DFT-PBEsol predicts that ordered Hf0.25Zr0.5Ti0.25O2 (P-42m) (+1% biaxial strain in the (100) plane, other dimensions held) has a lowest Γ-point phonon frequency excluding acoustic modes (imaginary reported as negative) of 106.4 cm-1, an average high-frequency dielectric constant of 5.747 and a polarization-averaged long-wavelength refractive index of 2.397. PET-OMat-S+D3(BJ) (machine-learned potential) gives CuSc3P2Te2 (P-4m2) (remark: doubtful: it relaxed to a cell whose proportions differ from the given one's by over 8%) a lowest Γ-point phonon frequency excluding acoustic modes (imaginary reported as negative) of -61.30 cm-1. DFT-r2SCAN predicts that Ti3ReNi2 (P4/mmm) (+3% uniaxial strain along [100]) has a lowest Γ-point phonon frequency excluding acoustic modes (imaginary reported as negative) of 95.72 cm-1. DFT (LDA) predicts that Hf3Zn (P4/mmm) has a lowest Γ-point phonon frequency excluding acoustic modes (imaginary reported as negative) of 86.65 cm-1. DFT-r2SCAN gives rhombohedral KNbO3 (-2% biaxial strain in the (0001) plane) a lowest Γ-point phonon frequency excluding acoustic modes (imaginary reported as negative) of 179.1 cm-1, an average high-frequency dielectric constant of 5.013, a polarization-averaged long-wavelength refractive index of 2.239 and an extraordinary minus ordinary refractive index of -0.054. When unstrained KNbO3 (Amm2) is measured, the electronic permittivity is 4.5 (single crystal, at 1060 nm, square of refractive index at 1.06 um) and the refractive index is 2.3. When unstrained KNbO3 (orthorhombic, Amm2) is measured, the size of the birefringence is 0.1789 (single crystal, at 532 nm). HSE06+D3(BJ) gives BaBi2O4 (C2/m) (-1.2% biaxial strain in the (100) plane) a lowest Γ-point phonon frequency excluding acoustic modes (imaginary reported as negative) of 42.47 cm-1. DFT-PBEsol gives ordered Cd0.75Zn0.25Se0.25Te0.75 (Cm) a lowest Γ-point phonon frequency excluding acoustic modes (imaginary reported as negative) of 29.32 cm-1. DFT-r2SCAN gives In3B2P3As2 (Imm2) a lowest Γ-point phonon frequency excluding acoustic modes (imaginary reported as negative) of 41.94 cm-1. DFT (LDA) gives SrRu2O6 (P-31m) (-4.5% biaxial strain in the (0001) plane) a lowest Γ-point phonon frequency excluding acoustic modes (imaginary reported as negative) of 110.4 cm-1. SevenNet-l3i5 (machine-learned potential) predicts that ScB4N5 (I-4m2) (on the lattice of AlB4N5) has a lowest Γ-point phonon frequency excluding acoustic modes (imaginary reported as negative) of -91.34 cm-1. DFT-HSE06 predicts that SrAl2GaSi (I4mm) has a lowest Γ-point phonon frequency excluding acoustic modes (imaginary reported as negative) of 108.6 cm-1. MACE-MPA-0 (machine-learned potential) gives HfMnAu4 (P4/mmm) a lowest Γ-point phonon frequency excluding acoustic modes (imaginary reported as negative) of 59.95 cm-1.